At the transition-state theory on optB88-vdW//r2SCAN+rVV10 level, the reaction O-H* + Cu(dmap)2 → O-Cu(dmap)* + Hdmap (Cu(dmap)2 = bis(1-dimethylamino-2-propoxo)copper) on amorphous SiO₂ with 4.1 OH per 100 Å² of surface (A = 1.45 nm², P = 10 Pa) (remark: not checked against measurements; one patch of a glass that a learned potential made; the slab has a lower form) shows a Arrhenius activation energy of desorption of the gaseous product (250 °C) of 0.96 eV and a log10 of the rate constant of desorption of the gaseous product in s⁻¹ (250 °C) of 9.8.
At the transition-state theory on r2SCAN+rVV10 level, the reaction C3H9OSi* + H* → C3H10OSi at a full inhibitor layer of (dimethylamino)trimethylsilane (bound by SiMe3(NMe2) + H* → SiC3H9* + C2H7N; 3.1 per nm²) on hydroxylated m-HfO₂(1̄11) (2.3 terminal OH/nm², 2.3 bridging OH/nm²) (1.31 nm² surface unit cell) (remark: this method missed its lab check on layers' densities and losses) shows a Arrhenius activation energy of desorption of the gaseous product (250 °C) of 1.19 eV, a log10 of the prefactor of desorption of the gaseous product in s⁻¹ (250 °C) of 18.3 and a log10 of the rate constant of desorption of the gaseous product in s⁻¹ (250 °C) of 6.8.